We ran ωB97X-D3(BJ) on an intermediate of the gas-phase ligand exchange ScBr3 + SiH2Cl2 → ScHBr2 + SiHBrCl2 (singlet, with both the old and the new bonds) and found that its separation of the silicon and bromine atoms between which the reaction forms a bond is 2.37 Å and its Mayer bond order for the silicon–bromine bond established in the course of the reaction is 0.81.

When a bilayer of ZrSSe (Se-Zr-S from the bottom) on SnSe2 in AbC AcB stacking (sites lettered from the bottom, anions in capitals, strained to a common lattice) is calculated with rev-vdW-DF2 (remark: not checked against measurements), the VBM energy with the top-side vacuum level set to zero is -5.883 eV and the conduction band minimum relative to the top vacuum level is -5.336 eV.

We ran RPBE on a single Nb adatom on the Rh(100) surface (remark: the same calculation in r2SCAN+rVV10 missed its lab check on metal adatoms; the adatom is metastable, as it's lower once it enters or rearranges the surface) and found that its adsorption energy referenced to the isolated gas-phase atom (negative if bound) is -6.971 eV.

We ran DFT-r2SCAN on tungsten carbide (space group P-6m2, no. 187) (WC structure, uniaxial tensile stress along [2-1-10] superimposed on a constant 8 GPa hydrostatic pressure, stress and strain measured from the pressurized state) and found that its min. W-C distance at max. stress (neighbors defined at zero strain) is 2.13 Å and its largest separation of initially neighbouring tungsten and carbon atoms at the highest stress reached is 2.34 Å.

When the etch step (*O)2SiF2 + HF(g) + NH3(g) → (*O)SiF3 + *OH + NH3(g) (HF breaking the Si-O back bond, with NH3 as the proton's relay; once the site has reacted with 2 HF) on dehydroxylated α-quartz SiO2(0001) with siloxane bridges (supercell cross-section 1.44 nm²) is calculated with HSE06-D3(BJ)//r²SCAN+rVV10 (remark: r2SCAN+rVV10 missed its lab check on barriers; a barrierless path may exist; a higher saddle may lie on the way; the saddle covers only a later part of the step), the forward barrier from the starting geometry of the path is 0.33 eV and the relative TS energy (separated reactants = 0) is -0.94 eV.

When a Ga vacancy near the SiO2/Al0.25Ga0.75N interface, polar faces (5.8 Å deep in Al0.25Ga0.75N, measured from interface 1 (metal-polar (0001) face of Al0.25Ga0.75N against SiO2), 4 N neighbours) is calculated with DFT-r2SCAN (remark: one site in one model; a metastable level in HSE06; a broken-symmetry spin state; the same calculation in HSE06 missed its lab check), the (+1/0) charge transition level above the VBM of Al0.25Ga0.75N is 0.14 eV.

When the gas-phase dissociation Mo(NtBu)(NMe2)⁺ → Mo(NtBu) + NMe2⁺ (rearranged) is calculated with ωB97M-V//ωB97X-D3(BJ) (remark: not checked against measurements; a ground state's spin is unsure), the dissociation energy at 0 K is 2.91 eV.

When the reaction P-O + H2S → P-SH + H-O of one molecule with one P-O bond in phosphosilicate glass with one P to eight Si (modelled as Si32P4O74) (at one 1.59 Å bond picked for a low transition state and for a low product, with the attacked P bonded to 4 O, and the leaving O to 1 P and 1 Si at an angle of 136° to the bond) is calculated with r²SCAN+rVV10 (remark: the glass is a bond-switching model), the zero-point energy correction to the pre-reaction complex energy (relative to the free gas and the empty glass) is 0.07 eV and the zero-point vibrational energy correction to the reaction energy (isolated molecule and bare glass as reactants) is 0.14 eV.

When palladium substituting for copper at the Σ5 (310)[001] symmetric tilt grain boundary in θ-CuAl2 (area per solute atom of 0.91 nm²) is calculated with DFT-PBEsol (remark: not checked against measurements), the segregation energy at the most stable site, relative to a substitutional site in bulk CuAl2 (negative = favorable segregation) is -0.05 eV.

When an O atom (neighbours Ga at 1.84 Å (which has 3 O), Zn at 1.86 Å (3 O), Zn at 1.93 Å (4 O); 2.34 Å from the defect) at an O vacancy (charge 0; the missing O was bonded to 2 Ga and 1 Zn; nearest metals Ga at 1.5 Å, Ga at 1.6 Å, Zn at 2.4 Å, Zn at 3.1 Å and Ga at 3.2 Å) in amorphous ternary oxide containing gallium and zinc in a mole ratio of 2 to 1 (1 eV smearing, energy calibration from the experimental ZnO peak position) is calculated with LAK with a full core hole on r²SCAN geometries (remark: such values missed their lab check; a learned potential made the glass), the O K-edge absorption threshold (taken at a cross-section of 0.25 Mb) is 531.67 eV, the centroid energy of the O K-edge absorption spectrum between 528 and 548 eV is 538.76 eV, the energy position of peak 1 of 4 in the O K-edge X-ray absorption near-edge structure is 533.9 eV, the E_peak (O K-edge XAS, 2nd of 4 peaks) is 535.5 eV, the energy of the 3rd of 4 peaks in the O K-edge XAS spectrum is 536.8 eV and the 4th peak energy in O K-XANES (of 4 peaks) is 541.4 eV.

When rutile TiO2 with 2 Y for Ti and 1 W for Ti in 16 formula units (lowest arrangement found, stress-free, space group P1, the ideal rutile cell's axes a ≤ b) is calculated with DFT-PBEsol (remark: the same calculation in PBEsol on the r2SCAN+rVV10 structure missed its lab check; the rutile cell can't hold a distortion that may lower it), the optical dielectric constant along the a axis is 6.64, the high-frequency relative permittivity ε_∞ in the b direction is 6.63 and the optical dielectric constant along the c axis is 7.34.

We ran PBEsol on HSE06 geometries on a Sr–Ta defect pair (Sr_Hf–Ta_Hf) in ordered Hf0.5Zr0.5O2 (space group Pc, no. 7) (polar orthorhombic phase, Hf and Zr in alternate (001) planes, charge 0, spin 1/2, about C1 symmetry, nucleus: Ta with 7 O at 1.85 to 2.28 Å, part of the defect, 3.74 Å from the atom with the most spin) (remark: this charge is never the stable one) and found that its spin density integrated over the atom's Voronoi cell is 0.000 electrons.

When HCOOH* dissociation to COOH* + H* on (CH3)3CN/Mo(110) with 2.9 (CH3)3CN species/nm² (cell cross-section 1.75 nm^2) is calculated with RPBE//rev-vdW-DF2 (remark: any barrier to entering the layer is left out), the transition-state energy referenced to the vapor-phase reactant is 0.13 eV.

When H at a vacancy trap on the C sublattice of titanium silicon carbide (space group P63/mmc, no. 194) is calculated with r²SCAN+rVV10 on rescaled r²SCAN geometries (remark: not checked against measurements), the log10 of the vacancy concentration per host atom required to trap 50% of the H at 100 °C is -17.5, the log10 of the vacancy concentration per host atom required to trap 50% of the H at 400 °C is -9.7 and the log10 of the vacancy concentration per host atom required to trap 50% of the H at 800 °C is -6.1.

When an O atom (bonded to 3 In and 1 Zn; 2.44 Å from the defect) at an O vacancy (charge +2; the missing O was bonded to 2 In and 2 Zn; nearest metals Zn at 2.3 Å, Zn at 2.4 Å, In at 2.4 Å, In at 2.7 Å and Zn at 2.9 Å) in amorphous ternary oxide containing indium and zinc in a mole ratio of 1 to 5 is calculated with HSE06 on r²SCAN geometries (remark: such values missed their lab check; a learned potential made the glass), the oxygen-17 quadrupolar coupling C_Q is -2.77 MHz.

When W growth on W(110) by thermal ALD, half-cycle A: WCl5, half-cycle B: CH3CH(CH3)OH (doses: 10 Pa for 2 s then 100 Pa for 10 s, with 5 s purges) is calculated with a mean-field microkinetic model on r²SCAN+rVV10//rev-vdW-DF2 (worse than guessing on published processes) (remark: this model missed its lab check; no growth of W; that may be false, as this functional puts deposition too far uphill), the net per-cycle W growth at 100 °C is 0.00 atoms/nm² and the net per-cycle W growth at 400 °C is 0.00 atoms/nm².